Calculated properties

| crystal | system | method | result |
|---|---|---|---|
| atomic Ni adsorbed on Ni/Si-terminated NiSi(111) precovered with 13.0 Si per nm² | periodic surface cell of 1.16 square nanometres | rev-vdW-DF2 | shortest bond from adsorbate Ni to surface Si 2.27 Å; shortest bond from adsorbate Ni to surface Ni 2.59 Å |
| Ni(cyclo[CCHCHCHCH])Cp adsorbed on Si-terminated NiSi2(111) | - | rev-vdW-DF2 | shortest bond from adsorbate Ni to surface Si 2.32 Å; shortest bond from adsorbate Ni to surface Ni 2.51 Å; shortest bond from adsorbate C to surface Si 1.87 Å; longest Ni-C bond length within the adsorbate 2.25 Å; longest C-C bond length within the adsorbate 1.51 Å |
| NiCl$_{2}$ on Ni-terminated δ-Ni$_{2}$Si(100), axes b < a < c | - | rev-vdW-DF2 | shortest bond from adsorbate Ni to surface Si 2.28 Å; shortest bond from adsorbate Ni to surface Ni 2.52 Å; shortest bond from adsorbate Cl to surface Ni 2.26 Å; longest Ni-Cl bond length within the adsorbate 2.34 Å |